Computed values

CrMn4Al3 [P4/mmm] by r²SCAN -> mean Bader charge on chromium atoms 0.25 e, mean Bader charge on manganese atoms -0.44 e, mean Bader charge on aluminum atoms 0.50 e
RhRuY2 [P4/mmm] by r²SCAN -> mean Bader charge on yttrium atoms 1.55 e, mean Bader charge on ruthenium atoms -1.59 e, mean Bader charge on rhodium atoms -1.52 e
Al3Au2IrZr2Hf [Amm2] by r²SCAN -> mean Bader charge on hafnium atoms 1.74 e, mean Bader charge on zirconium atoms 1.69 e, mean Bader charge on iridium atoms -4.20 e, mean Bader charge on gold atoms -2.94 e, mean Bader charge on aluminum atoms 1.65 e
LaEuRu4Si4 [P4/mmm] by r²SCAN -> mean Bader charge on lanthanum atoms 1.60 e, mean Bader charge on europium atoms 1.43 e, mean Bader charge on ruthenium atoms -1.01 e, mean Bader charge on silicon atoms 0.25 e
FeMnLa2O6 [P-1] by r2SCAN+U -> mean Bader charge on lanthanum atoms 2.15 e, mean Bader charge on manganese atoms 1.96 e, mean Bader charge on iron atoms 1.51 e, mean Bader charge on oxygen atoms -1.29 e
Y6SiS4 [Cmcm] by r²SCAN -> mean Bader charge on yttrium atoms 1.55 e, mean Bader charge on silicon atoms -2.45 e, mean Bader charge on sulfur atoms -1.71 e
TiNdGe [P4/nmm] by r²SCAN -> mean Bader charge on neodymium atoms 1.19 e, mean Bader charge on titanium atoms 0.90 e, mean Bader charge on germanium atoms -2.09 e
CuMg3Y3Ge2 [P-62m] by r²SCAN -> mean Bader charge on yttrium atoms 1.54 e, mean Bader charge on magnesium atoms 1.40 e, mean Bader charge on copper atoms -3.54 e, mean Bader charge on germanium atoms -2.64 e